First-principles data

amorphous In-Ga-Zn-O (In:Ga:Zn = 2:1:1), O atom (bonded to 2 In and 1 Ga; 3.61 Å from the defect) at an O vacancy holding one H (charge +1; as H on metal; the missing O was bonded to 3 In; nearest metals In at 1.9 Å, In at 2.1 Å, In at 2.3 Å, In at 3.1 Å and Ga at 3.3 Å)
functional: DFT (r2SCAN)
remark: not checked against measurements; a learned potential made the glass; without the cell's charged background, about 0.2 eV higher per unit of positive charge; with the core hole its sign may differ
initial-state O 1s binding-energy shift (relative to its element's mean in the defect-free film): -0.01 eV
initial-state O 1s binding-energy shift (relative to the same atom without the defect): 0.09 eV

amorphous In-Ga-Zn oxide (In:Ga:Zn = 1:4:1), O atom (bonded to 3 Ga; 2.80 Å from the defect) at an O vacancy holding two H (charge 0; as two H on metals; the missing O was bonded to 3 Ga and 1 Zn; nearest metals Ga at 1.7 Å, Ga at 2.0 Å, Ga at 2.4 Å, Zn at 2.7 Å and Ga at 3.5 Å)
functional: DFT (r2SCAN)
remark: not checked against measurements; a learned potential made the glass; with the core hole its sign may differ
initial-state O 1s binding-energy shift (relative to its element's mean in the defect-free film): -0.23 eV
initial-state O 1s binding-energy shift (relative to the same atom without the defect): 0.13 eV

amorphous In-Ga-Zn-O (In:Ga:Zn = 1:3:6), O atom (of a hydroxyl; neighbours Zn at 1.96 Å (which has 3 O), In at 2.12 Å (6 O); H at 0.984 Å; 0.98 Å from the defect) at interstitial H (charge -1; as a hydroxyl; nearest metals Zn at 2.3 Å, Zn at 2.3 Å, Zn at 2.6 Å, Zn at 2.7 Å and In at 2.8 Å)
functional: DFT (r2SCAN)
remark: not checked against measurements; a learned potential made the glass; metals trap two of the electrons, and in HSE06 such forms are almost never as stable as charge +1; without the cell's charged background, about 0.2 eV higher per unit of positive charge; with the core hole its sign may differ
initial-state O 1s binding-energy shift (relative to its element's mean in the defect-free film): -0.12 eV
initial-state O 1s binding-energy shift (relative to the same atom without the defect): 0.25 eV

amorphous Ga-Zn mixed oxide with a molar Ga-to-Zn ratio of 5:1, O atom (bonded to 3 Ga; 2.90 Å from the defect) at interstitial H (charge +1; as a hydroxyl; nearest metals Ga at 2.4 Å, Ga at 2.5 Å, Ga at 2.7 Å, Ga at 3.1 Å and Ga at 3.4 Å)
functional: DFT (r2SCAN)
remark: not checked against measurements; a learned potential made the glass; includes a lasting rearrangement of the glass; without the cell's charged background, about 0.2 eV higher per unit of positive charge; with the core hole its sign may differ
initial-state O 1s binding-energy shift (relative to its element's mean in the defect-free film): 0.64 eV
initial-state O 1s binding-energy shift (relative to the same atom without the defect): -0.02 eV

amorphous In-Ga-Zn-O (In:Ga:Zn = 1:3:2), O atom (bonded to 3 Ga; 3.52 Å from the defect) at interstitial H (charge +1; as a hydroxyl; nearest metals Ga at 2.3 Å, Ga at 2.4 Å, Zn at 2.5 Å, Zn at 2.9 Å and Ga at 3.1 Å)
functional: DFT (r2SCAN)
remark: not checked against measurements; a learned potential made the glass; includes a lasting rearrangement of the glass; without the cell's charged background, about 0.2 eV higher per unit of positive charge; with the core hole its sign may differ
initial-state O 1s binding-energy shift (relative to its element's mean in the defect-free film): 0.08 eV
initial-state O 1s binding-energy shift (relative to the same atom without the defect): 0.44 eV

amorphous Ga-Zn mixed oxide with a molar Ga-to-Zn ratio of 1:5, O atom (bonded to 4 Zn; 3.12 Å from the defect) at an O vacancy holding two H (charge 0; as two H on metals; the missing O was bonded to 4 Zn; nearest metals Zn at 2.0 Å, Zn at 2.1 Å, Zn at 2.4 Å, Zn at 2.8 Å and Zn at 2.9 Å)
functional: DFT (r2SCAN)
remark: not checked against measurements; a learned potential made the glass; includes a lasting rearrangement of the glass; with the core hole its sign may differ
initial-state O 1s binding-energy shift (relative to its element's mean in the defect-free film): 0.51 eV
initial-state O 1s binding-energy shift (relative to the same atom without the defect): -0.03 eV

amorphous In-Ga-Zn-O (In:Ga:Zn = 2:3:1), O atom (bonded to 2 In and 2 Ga; to 1 In, 1 Ga and 1 Zn without the defect; 2.94 Å from the defect) at an O vacancy with one H 3.4 Å away (charge -1; as H on metal; the missing O was bonded to 2 In, 1 Ga and 1 Zn; the metals nearest to the vacant site are In at 1.5 Å, In at 1.8 Å, In at 2.6 Å, In at 2.8 Å and Ga at 3.4 Å)
functional: DFT (r2SCAN)
remark: not checked against measurements; a learned potential made the glass; metals trap two of the electrons, and in HSE06 such forms are almost never as stable as charge +1; without the cell's charged background, about 0.2 eV higher per unit of positive charge; with the core hole its sign may differ
initial-state O 1s binding-energy shift (relative to its element's mean in the defect-free film): -0.28 eV
initial-state O 1s binding-energy shift (relative to the same atom without the defect): 0.18 eV

amorphous In-Ga-Zn-O (In:Ga:Zn = 2:1:3), O atom (bonded to 2 In and 2 Zn; 3.46 Å from the defect) at an O vacancy (charge 0; the missing O was bonded to 2 In, 1 Ga and 1 Zn; nearest metals In at 1.7 Å, Zn at 1.9 Å, Ga at 2.1 Å, In at 2.7 Å and Zn at 3.7 Å)
functional: DFT (r2SCAN)
remark: not checked against measurements; a learned potential made the glass; with the core hole its sign may differ
initial-state O 1s binding-energy shift (relative to its element's mean in the defect-free film): 0.11 eV
initial-state O 1s binding-energy shift (relative to the same atom without the defect): -0.21 eV

amorphous In-Zn mixed oxide with a molar In-to-Zn ratio of 1:1, O atom (bonded to 2 In and 2 Zn; 3.61 Å from the defect) at interstitial H (charge -1; as H on metal; nearest metals Zn at 1.6 Å, Zn at 1.7 Å, In at 3.3 Å, Zn at 3.5 Å and In at 3.6 Å)
functional: DFT (r2SCAN)
remark: not checked against measurements; a learned potential made the glass; usually not the lowest form at this charge; without the cell's charged background, about 0.2 eV higher per unit of positive charge; with the core hole its sign may differ
initial-state O 1s binding-energy shift (relative to its element's mean in the defect-free film): -0.27 eV
initial-state O 1s binding-energy shift (relative to the same atom without the defect): -0.18 eV

amorphous In-Ga mixed oxide with a molar In-to-Ga ratio of 1:5, O atom (bonded to 1 In and 2 Ga; 3.32 Å from the defect) at an O vacancy (charge 0; the missing O was bonded to 2 In and 2 Ga; nearest metals Ga at 1.0 Å, Ga at 2.2 Å, In at 2.2 Å, In at 2.8 Å and Ga at 3.2 Å)
functional: DFT (r2SCAN)
remark: not checked against measurements; a learned potential made the glass; with the core hole its sign may differ
initial-state O 1s binding-energy shift (relative to its element's mean in the defect-free film): 0.05 eV
initial-state O 1s binding-energy shift (relative to the same atom without the defect): -0.22 eV

amorphous In-Zn mixed oxide with a molar In-to-Zn ratio of 1:3, O atom (bonded to 1 In and 3 Zn; 3.95 Å from the defect) at an O vacancy holding two H (charge +2; as one H on metal and a hydroxyl; the missing O was bonded to 3 In and 1 Zn; nearest metals Zn at 1.7 Å, In at 2.0 Å, In at 2.6 Å, In at 3.0 Å and In at 3.6 Å)
functional: DFT (r2SCAN)
remark: not checked against measurements; a learned potential made the glass; without the cell's charged background, about 0.2 eV higher per unit of positive charge; with the core hole its sign may differ
initial-state O 1s binding-energy shift (relative to its element's mean in the defect-free film): 0.05 eV
initial-state O 1s binding-energy shift (relative to the same atom without the defect): 0.01 eV

low-density amorphous InGaZnO4 (5.24 g/cm³), O atom (bonded to 1 In and 2 Ga; 3.01 Å from the defect) at an O vacancy holding one H (charge -1; as H on metal; the missing O was bonded to 2 In and 1 Zn; nearest metals In at 1.5 Å, In at 1.8 Å, Zn at 2.1 Å, Ga at 3.3 Å and Zn at 3.5 Å)
functional: DFT (r2SCAN)
remark: not checked against measurements; a learned potential made the glass; it may ionize in a larger cell; metals trap two of the electrons, and in HSE06 such forms are almost never as stable as charge +1; without the cell's charged background, about 0.2 eV higher per unit of positive charge; with the core hole its sign may differ
initial-state O 1s binding-energy shift (relative to its element's mean in the defect-free film): -0.07 eV
initial-state O 1s binding-energy shift (relative to the same atom without the defect): -0.04 eV

amorphous In-Zn oxide (In:Zn = 5:1), O atom (bonded to 4 In; 3.32 Å from the defect) at an O vacancy holding one H (charge -1; as H on metal; the missing O was bonded to 3 In; nearest metals In at 1.7 Å, In at 2.0 Å, In at 2.3 Å, In at 2.9 Å and Zn at 3.4 Å)
functional: DFT (r2SCAN)
remark: not checked against measurements; a learned potential made the glass; the structure isn't a minimum in HSE06; it may ionize in a larger cell; metals trap two of the electrons, and in HSE06 such forms are almost never as stable as charge +1; without the cell's charged background, about 0.2 eV higher per unit of positive charge; with the core hole its sign may differ
initial-state O 1s binding-energy shift (relative to its element's mean in the defect-free film): 0.06 eV
initial-state O 1s binding-energy shift (relative to the same atom without the defect): -0.19 eV

amorphous In-Ga-Zn oxide (In:Ga:Zn = 1:2:1), O atom (neighbours Ga at 1.86 Å (which has 4 O), Ga at 1.86 Å (5 O), In at 2.25 Å (6 O)), defect-free, quenched sample 7
functional: DFT (r2SCAN)
remark: not checked against measurements; a learned potential made the glass
initial-state O 1s binding-energy shift (relative to its element's mean in the defect-free film): -0.21 eV

amorphous Ga-Zn mixed oxide with a molar Ga-to-Zn ratio of 1:1, O atom (bonded to 2 Ga and 1 Zn; 3.11 Å from the defect) at an O vacancy (charge 0; the missing O was bonded to 1 Ga and 2 Zn; nearest metals Ga at 1.5 Å, Zn at 1.8 Å, Zn at 2.1 Å, Ga at 2.8 Å and Ga at 3.3 Å)
functional: DFT (r2SCAN)
remark: not checked against measurements; a learned potential made the glass; with the core hole its sign may differ
initial-state O 1s binding-energy shift (relative to its element's mean in the defect-free film): -0.35 eV
initial-state O 1s binding-energy shift (relative to the same atom without the defect): -0.01 eV

amorphous In-Ga mixed oxide with a molar In-to-Ga ratio of 1:2, O atom (bonded to 3 In; 3.63 Å from the defect) at interstitial H (charge -1; as a hydroxyl; nearest metals Ga at 2.5 Å, In at 2.7 Å, Ga at 3.1 Å, In at 3.2 Å and Ga at 3.2 Å)
functional: DFT (r2SCAN)
remark: not checked against measurements; a learned potential made the glass; the structure isn't a minimum in HSE06; metals trap two of the electrons, and in HSE06 such forms are almost never as stable as charge +1; includes a lasting rearrangement of the glass; without the cell's charged background, about 0.2 eV higher per unit of positive charge; with the core hole its sign may differ
initial-state O 1s binding-energy shift (relative to its element's mean in the defect-free film): -0.48 eV
initial-state O 1s binding-energy shift (relative to the same atom without the defect): -0.67 eV